Calculated properties

VSnPt2Se8 (C2/m) | HSE06 hybrid DFT | density of states within about 0.4 eV of the Fermi level 0.285 states/eV per atom | largest spin moment on one atom 1.919 μB
LaNi2GeN (#63) | DFT (PBEsol) | density of states within about 0.2 eV of the Fermi level 0.578 states/eV per atom | shear modulus (Hill average) 73.45 GPa | Young's modulus (Hill average) 190.1 GPa | Poisson's ratio (Hill average) 0.294 | longitudinal speed of sound in a polycrystal 5.612 km/s | transverse speed of sound in a polycrystal 3.031 km/s